Calculated properties

The etch step (*O)2Si(OH)2 + H2O(g) → (*O)Si(OH)3 + *OH (H2O breaking the Si-O back bond, with a neighbouring group of the surface as the proton's relay; once the site has reacted with 1 H2O) on α-quartz SiO2(10-10) with 7.6 vicinal silanols per 100 Å² (cell area 1.31 nm²) was studied in r2SCAN+rVV10 (remark: charges from the smooth valence density), where its net Bader charge on the Si atom involved in the reaction at the transition state equals 3.24 e.